{"formula": "SrNiAl₄Si₂", "sg": "P4/mmm", "xc": "r2SCAN", "elastic constant C11 [GPa]": 176, "elastic constant C12 [GPa]": 44.5, "elastic constant C13 [GPa]": 54.7, "elastic constant C33 [GPa]": 164, "elastic constant C44 [GPa]": 67.2, "elastic constant C66 [GPa]": 56.5}